We ran ωB97M-V//ωB97X-D3(BJ) on the reaction of Ti(NH2)Cl3 with NH3 to form Ti(NH2)2Cl2 and HCl in the gas phase (remark: this method missed its lab check on activation energies; the saddle lies below the separated products) and found that its activation enthalpy at 298 K relative to the separated reactants on the singlet surface is 57.3 kJ/mol. We ran RPBE//rev-vdW-DF2 on the reaction MoBr4* → MoBr3* + Br* on Si-terminated tetragonal MoSi2(112) precovered with 6.5 Br per nm² (1.24 nm² cell) (remark: the surface itself rearranges; the layer has a lower arrangement that the search missed; the saddle has no imaginary mode on a rigid slab; the layer rearranges into a higher form than its reference, and a lower one may exist; getting through the layer probably has a higher barrier; the reactant is unbound in this method, so this means little) and found that its ETS − EIS, with the adsorbed reactant as initial state is 4.06 eV. We ran r²SCAN+rVV10 on the vacancy left by removing a top Cr atom (originally bonded to 5 F) and 3 F on five-coordinate site of CrF3(01-12) (surface unit cell of 1.27 nm²) (remark: not checked against measurements; includes a rearrangement of the surface) and found that its change in energy once the other metal atoms can change sites is -1.49 eV. When the P primary knock-on atom (PKA) in InP (No. 216) (E_PKA = 10.9 eV, single run, coordination 4 In, 144-atom box, 0 K, recoil angle ≈3° to [100] and 52° to a PKA-to-neighbor bond vector, impact parameter b = 1.9 Å for In 4.5 Å ahead) is calculated with r²SCAN molecular dynamics, the time of maximum E_pot is 88.5 fs, the PKA displacement at the potential energy maximum is 3.51 angstrom, the d_min(In–In) reached in the cell is 2.76 angstrom, the closest approach between any indium atom and any phosphorus atom in the cell is 2.10 angstrom and the d_min(P–P) reached in the cell is 2.01 angstrom. When one P atom captured by the Co monovacancy in CoAl (No. 221) (P neighboring 8 Al and 6 Co, vacancy creation included, reference states: P2(g) for added P, elemental cobalt for removed Co) is calculated with RPBE on rescaled r²SCAN geometries (remark: not checked against measurements; run without spin, though r2SCAN would give the crystal moments), the E_sol (no ZPE) is 1.74 eV and the ZPE-corrected solution energy (ZPE from r2SCAN) is 1.77 eV. When the reaction Hf(N(CH3)2)3(NH3)(Cp)* → Hf(N(CH3)2)2(NH3)(Cp)* + N(CH3)2* on Hf/N-terminated HfN(100) is calculated with RPBE//rev-vdW-DF2, the ETS − EIS, with the adsorbed reactant as initial state is 0.86 eV. When Si2Cl6 adsorbed on fluorinated β-Ga2O3(010) with 2.9 terminal and 8.7 bridging F per nm² (associative (non-dissociative) adsorption at 0.73 nm⁻²) is calculated with r²SCAN+rVV10 (remark: the surface is metastable, as it has a lower form), the net Bader charge of the adsorbate is 0.27 e and the shift in the local vacuum level above the surface upon adsorption is -0.27 eV. We ran rev-vdW-DF2 on SiH3SiH2 adsorbed on the Rh(211) surface precovered with 3.7 × 10^14 Si atoms/cm² (1.07 nm² surface supercell) (remark: this method missed its lab check on clean surfaces; a bond is so stretched that an adsorbate may be little more than its pieces; a pose with a barely broken bond is lower; an adsorbed state may be short-lived) and found that its E_form using SiH4 gas and H2 gas as references is -2.50 eV. When the reaction Zn(C2H5)2(g) + 1/3 [CuI]3(g) → Cu(s) + Zn(C2H5)I(g) + 1/2 C2H4(g) + 1/2 C2H6(g) is calculated with CCSD(T) with measured sublimation enthalpies, the ΔrH(298 K) is -0.64 eV. When Ga on Zr's site next to Nb on Zr's site in monoclinic ZrO2 (P21/c) (charge 0) is calculated with r²SCAN (remark: such values missed their lab check), the O 1s EB(defective) − EB(pristine) in the initial-state picture for an atom 1.0 Å from the defect centre is 0.25 eV, the O 1s EB(defective) − EB(pristine) in the initial-state picture for an atom 1.6 Å from the defect centre is -0.08 eV, the O 1s binding energy shift from the defect-free crystal in the initial-state approximation, for one atom 2.5 Å from the defect centre (lower value of 2 site types at this distance) is -0.07 eV, the initial-state chemical shift of the oxygen 1s binding energy, referenced to the perfect lattice, for the atom with the higher value of 2 distinct kinds lying 2.5 Å from the centre of the defect is 0.58 eV, the O 1s EB(defective) − EB(pristine) in the initial-state picture for an atom 2.7 Å from the defect centre is -0.20 eV and the O 1s EB(defective) − EB(pristine) in the initial-state picture for an atom 2.9 Å from the defect centre is -0.07 eV. When an In atom (bonded to 6 O; 3.88 Å from the defect) at an O vacancy with one H 3.9 Å away (charge +1; as H on metal; the missing O was bonded to 1 In and 3 Zn; the metals nearest to the vacant site are Zn at 2.0 Å, Zn at 2.1 Å, Zn at 2.4 Å, In at 2.5 Å and In at 3.0 Å) in amorphous phase of In-Ga-Zn-O with 3:1:1 cation stoichiometry is calculated with HSE06 on r²SCAN geometries (remark: such values missed their lab check, which had only other elements; a learned potential made the glass; the sign means little, as η is near 1), the QCC C_Q for In-115 is -191 MHz. When a surface Hf atom (bonded to 5 O, and to Cl of the adsorbate; 0.9 Å below the adsorbate-free surface's top heavy atom; Hf-O 1.93 to 2.18 Å, Hf-adsorbate Cl 2.79 Å) beside reacted Si2Cl6 (split into Cl4Si2 (on O) and 2 × Cl (on Hf)) on HfO2(001) (monoclinic, clean surface) (adsorbed at a surface density of 0.95 × 10¹⁴ per cm²) is calculated with PBEsol ΔSCF on r²SCAN+rVV10 geometries (remark: its lab check passed, but had no case like this; the surface is metastable, as it has a lower form; its calibration, in a metal, may not carry over; other products may be lower; less sure for a transition metal in a compound), the binding energy Eb of the hafnium 4f7/2 level with respect to the vacuum level of the surface without adsorbates (calibrated to one measured line) is 21.93 eV. When AlH(CH3)* → AlH* + CH3* on Al-terminated Ni2Al3(10-11) is calculated with r²SCAN+rVV10//rev-vdW-DF2 (remark: the same calculation in rev-vdW-DF2 missed its lab check), the ETS − EIS, with the adsorbed reactant as initial state is 0.56 eV. When the reaction Si-CH3 + HBr → Si-Br + CH4 of one molecule with one Si-CH3 bond in amorphous carbon-doped silicon oxide (SiCOH) with a methyl/Si molar ratio of unity (represented by Si22C22O33H66) (for the bond with the lowest-energy transition state found) is calculated with rev-vdW-DF2 on r²SCAN+rVV10 geometries (remark: barely checked against measurements; the glass is a bond-switching model; probably about 0.2 eV too low, to judge by coupled cluster on molecules), the energy barrier relative to the most stable pre-reaction complex at the bond is 1.31 eV. When (La, Sc) co-substituted perovskite CaTiO3 (4 La on Ca sites and 4 Sc on Ti sites per 8 formula units) (one SQS supercell relaxed to zero stress, P1 symmetry) is calculated with r²SCAN+rVV10 (remark: not checked against measurements), the theoretical bandgap energy is 2.90 eV. When a surface Cl atom (bonded to O of the adsorbate; 0.6 Å above the adsorbate-free surface's top heavy atom) beside reacted O3 (turned into ClO3 (with Cl from the slab, on Si)) on (101) facet of SiO2 in the α-cristobalite phase capped with 4.9 Cl per nm² (adsorbed at a surface density of 0.61 × 10¹⁴ per cm²) is calculated with HSE06 ΔSCF on r²SCAN+rVV10 geometries (remark: its lab check passed, but had no case like this; other products may be lower; less sure, as electrons probably drifted into a level that the hole pulls down), the binding energy Eb of the chlorine 2p3/2 level with respect to the vacuum level of the surface without adsorbates (calibrated to one measured line) is 205.96 eV. When an ordered monolayer of the carboxylic acid C8H8O2 (R-COOH → RCOO* + ½ H2, R = benzyl) on W(110) (clean surface) (surface density 4.04 molecules per nm², 2 in each cell) is calculated with optB88-vdW on rev-vdW-DF2 geometries (remark: not checked against measurements), the reaction energy per molecule relative to the uncoated surface and gas-phase molecules (negative = favorable) is -2.81 eV. We ran ωB97M-V//r²SCAN+rVV10 on the reaction OH* + EtOH → OEt* + H2O (surface group's replacement) on anatase TiO2(001) surface hydroxylated with 4.7 singly coordinated (terminal) OH per nm² (surface cell area 1.28 nm²) (remark: not checked against measurements) and found that its reactant adsorption energy (negative if bound) is -0.74 eV, its reaction energy from separated reactants to separated products is -0.24 eV, its reaction energy to the adsorbed product state, referenced to the separated reactants, before desorption is -0.58 eV and its energy of desorption of the gaseous product is 0.34 eV. We ran r²SCAN on an O atom (bonded to 3 Ga; 3.76 Å from the defect) at an O vacancy holding two H (charge 0; as two H on metals; the missing O was bonded to 1 In, 1 Ga and 2 Zn; nearest metals Zn at 1.9 Å, Zn at 2.0 Å, In at 2.2 Å, Ga at 2.3 Å and Ga at 3.6 Å) in amorphous In-Ga-Zn oxide (In:Ga:Zn = 1:4:1) (remark: such values missed their lab check; a learned potential made the glass; includes a lasting rearrangement of the glass) and found that its C_Q (e²qQ/h) of ¹⁷O is 6.06 MHz and its asymmetry ηQ of the quadrupole coupling tensor is 0.60. When the reaction MoCp2Cl2* + Si* → MoCp2Cl* + SiCl* on Mo(110) is calculated with harmonic transition-state theory on RPBE//rev-vdW-DF2 (remark: an adsorbate's ring lies on the surface, and has nearly left its metal; the barrier may be too low, as DFT didn't follow the whole path; the barrier may be far too high, as the path may not begin at the reactant's lowest pose), the log10 of the reverse rate coefficient in s⁻¹ per surface site at 300 °C, for unit coverages of the reacting species is -11.9. When MgZnO2 (Pmc21) with In on 6.25% of the Mg sites (1.3×10²¹ cm⁻³) (ordered alloy, periodic array of neutral dopants, at the undoped r2SCAN lattice, no spin-orbit coupling) is calculated with HSE06 on r²SCAN geometries (remark: this method missed its lab check; the Fermi level is uncertain), the Fermi level relative to the valence band maximum is 4.449 eV and the increase in the optical absorption threshold energy is 0.620 eV. We ran HSE06 ΔSCF on r²SCAN geometries on a Ga atom (with a share of the trapped electrons; neighbours O at 1.84, 1.88 and 2.14 Å; nearest metal Ga at 2.56 Å; 1.49 Å from the defect) at an O vacancy holding one H (charge -1; as H on metal; the missing O was bonded to 3 Ga; nearest metals Ga at 1.5 Å, Ga at 1.9 Å, Ga at 2.0 Å, Zn at 2.5 Å and Zn at 3.4 Å) in amorphous gallium-zinc oxide (1:2 Ga:Zn) (remark: not checked against measurements; a learned potential made the glass; it may ionize in a larger cell; metals trap two of the electrons, and in HSE06 such forms are almost never as stable as charge +1; without the cell's charged background, about 0.2 eV higher per unit of positive charge) and found that its Ga 2p binding energy relative to the average for gallium in the defect-free film is -1.18 eV. We ran r²SCAN molecular dynamics on the Al primary knock-on atom (PKA) in AlAs (No. 216) (primary knock-on atom with 4 bonds to As, initial kinetic energy 10.9 eV, directed along [0.27 -0.77 1], 48° from head-on with a bonded neighbor, aimed 1.0 Å wide of the Al atom 3.9 Å ahead, one 144-atom simulation at 0 K) and found that its kinetic energy of the primary knock-on atom at 35.69 fs is 4.27 eV, its kinetic energy of the primary knock-on atom at 55.44 fs is 1.78 eV, its kinetic energy of the primary knock-on atom at 83.64 fs is 0.67 eV, its kinetic energy of the primary knock-on atom at 122.59 fs is 0.65 eV, its kinetic energy of the primary knock-on atom at 181.03 fs is 0.30 eV and its kinetic energy of the primary knock-on atom at 273.56 fs is 0.13 eV. When GaAlAs2 (P-4m2) with O on 3.12% of the As sites (6.8×10²⁰ cm⁻³) (ordered alloy, periodic array of neutral dopants, at the undoped r2SCAN lattice, site symmetry m, no spin-orbit coupling) is calculated with TASK on r²SCAN geometries (remark: not checked against measurements; another form is close in energy, and other methods may prefer it), the theoretical centre of gravity of the majority-spin impurity band in the band gap above the top of the valence band is 0.97 eV, the theoretical onset of the in-gap majority-spin impurity band (VBM set to zero) is 0.76 eV, the theoretical majority-spin in-gap impurity band maximum above the valence band edge is 1.03 eV, the occupied fraction of the impurity-derived majority-spin gap states is 100 %, the dopant (O) contribution to the spin-majority defect band in the gap is 8 % and the weight of the majority-spin in-gap impurity band on the neighbors of O is 43 %. We ran HSE on Fe_Si in 4H-SiC (Si(h) site, total magnetization 3 μ_B (q = +1) and 4 μ_B (q = 0)) (remark: the spin is unsure) and found that its mass-weighted displacement ΔQ between charge states +1 and 0 is 0.70 amu^½ Å and its largest shift in atomic position between the relaxed +1 and 0 charge states is 0.06 angstrom. When adsorbed SiH3SiHSiH3 on NiSi(111) (mixed Ni/Si termination, CH2CHCH2 precoverage 1.7 nm⁻²) (1.16 nm² surface supercell) is calculated with r²SCAN+rVV10//rev-vdW-DF2 (remark: the same calculation in rev-vdW-DF2 missed its lab check on clean surfaces), the E_form using SiH4 gas and H2 gas as references is -1.21 eV and the change in adsorbate binding energy from the clean surface (positive = weakened, negative = strengthened) is 0.01 eV. When a neutral Si atom on In's site in bare InAs(110) surface (surface cell area 1.57 nm²) is calculated with r²SCAN+rVV10 (remark: this method missed its lab check; may include the trapping of the dopant's carrier), the E_seg (layer 6 → top layer), negative if favorable is -0.53 eV, the segregation energy, 6th atomic layer → 2nd atomic layer (negative = favourable) is -0.35 eV, the energy change on moving the atom from the sixth layer to the third layer is -0.18 eV and the ΔE(6→4), negative when favorable is -0.03 eV. We ran HSE06 on r²SCAN geometries on an O atom (bonded to 2 In and 2 Zn; 3.27 Å from the defect) at an O vacancy (charge 0; the missing O was bonded to 2 In and 2 Zn; nearest metals In at 1.5 Å, Zn at 2.0 Å, In at 2.5 Å, Zn at 2.5 Å and Zn at 3.3 Å) in amorphous indium-zinc oxide (1:5 In:Zn) (remark: such values missed their lab check; a learned potential made the glass; includes a lasting rearrangement of the glass) and found that its C_Q (e²qQ/h) of ¹⁷O is 3.49 MHz. When the (W_Hf + Y_Zr) complex in HfZrO4 (No. 7) (polar orthorhombic phase, Hf and Zr in alternate (001) planes, charge -1, spin 1, about C1 symmetry, nucleus: Zr with 7 O at 2.04 to 2.25 Å, 3.44 Å from the atom with the most spin) is calculated with HSE, the Voronoi spin population of the atom is 0.005 electrons, the Ns↑ − Ns↓ in the atom's PAW sphere is 0.002 electrons and the Nd↑ − Nd↓ in the atom's PAW sphere is 0.003 electrons. When the aqueous cleavage of the Si-Si bond of SiF3-SiH2F (a cluster model of silicon) by HF2⁻ (3 further explicit waters, etchant at 1 mol/L, associative path) is calculated with LC-ωPBE-D3(BJ)/SMD//B3LYP-D4 (remark: this method missed its lab check; the change with temperature is unreliable), the common logarithm of the transition-state theory (TST) rate per bond per second in 1 molar etchant at 80 °C is 2.1. We ran r²SCAN on an O atom (bonded to 2 In and 1 Ga; 3.82 Å from the defect) at an O vacancy holding two H (charge +2; as one H on metal and a hydroxyl; the missing O was bonded to 2 In and 2 Ga; nearest metals Ga at 1.8 Å, Ga at 1.9 Å, In at 2.7 Å, In at 3.2 Å and Ga at 3.5 Å) in amorphous indium-gallium oxide (2:1 In:Ga) (remark: not checked against measurements; a learned potential made the glass; includes a lasting rearrangement of the glass; without the cell's charged background, about 0.2 eV higher per unit of positive charge; with the core hole its sign may differ) and found that its O 1s XPS binding energy shift (initial-state approximation) referenced to the mean of all O sites in the defect-free film is -0.48 eV and its defect-induced initial-state shift in the O 1s binding energy of the same atom is 0.06 eV. When a Cl atom (bonded to Ta; Cl-Ta 2.26 Å) of intact adsorbed TaCl5 on hydrogen-passivated Si0.5Ge0.5(100)-2×1 surface (one H on each dimer atom) (adsorbed at a surface density of 0.82 × 10¹⁴ per cm²) is calculated with HSE06 ΔSCF on r²SCAN+rVV10 geometries (remark: its lab check passed, but had no case like this; one random arrangement of the alloy), the binding energy Eb of the chlorine 2p3/2 level with respect to the vacuum level of the surface without adsorbates (calibrated to one measured line) is 204.43 eV.